DFT results

Crystal  Symmetry  Method  K0 [GPa]
bismuth vanadium oxide (Bi3V16O32)  P1, triclinic  r²SCAN+U  151
aluminum hafnium nitride (AlHf4N3)  P6_3/mmc, hexagonal  DFT (r2SCAN)  205
Ti5ZnGa4  P4/mmm  DFT (r2SCAN)  124
infinite-layer SrCuO2  -  DFT (r2SCAN)  125
Ti3NbV2(PO4)6  R3, rhombohedral  r²SCAN+U  135
strontium aluminum oxide (Sr2Al6O11)  Pnnm, orthorhombic  DFT (r2SCAN)  123
gold chromium sulfide (AuCrS4)  P2/m, monoclinic  DFT (r2SCAN)  53
Mg3Ag4 intermetallic  I4/mmm, tetragonal  DFT (r2SCAN)  74
potassium zinc bromide (K2ZnBr4)  P2_1, monoclinic  r²SCAN+rVV10  14
YPTeSe3  P-1, triclinic  r²SCAN+rVV10  26
Hf2FeAl3 intermetallic  R-3m, rhombohedral  DFT (r2SCAN)  132
BaY4In5 intermetallic  P4/mmm, tetragonal  DFT (r2SCAN)  51